First-principles data

A C atom (bonded to 2 N, and to Zr of the surface) of intact adsorbed 1,3-dimethylimidazol-2-ylidene on (-111)-oriented monoclinic ZrO2 after surface hydroxylation (4.5 × 10¹⁴ OH/cm² in bridging sites) (θ = 0.75 nm⁻²) was studied in PBEsol ΔSCF on r2SCAN+rVV10 geometries (remark: its lab check passed, but had no case like this; a bond of the surface opens), where its core-level C 1s binding energy (from the vacuum level of the adsorbate-free surface, calibrated to one measured line) equals 290.49 eV.
The reaction O-H* + SiMe2Cl2 → O-SiMe2Cl* + HCl (first ligand exchange) on α-cristobalite SiO2(101) with 4.9 single silanols per nm² (1.63 nm² cell) was studied in HSE06-D3(BJ)//r2SCAN+rVV10 with a CCSD(T) cluster correction (remark: r2SCAN+rVV10 missed its lab check on barriers), where its activation barrier (from the adsorbed state) equals 0.98 eV, its transition-state energy (relative to the separated reactants) equals 0.37 eV, its reverse barrier (from the adsorbed products) equals 1.10 eV and its overall barrier (largest rise from any state to a later one, desorption included) equals 0.98 eV.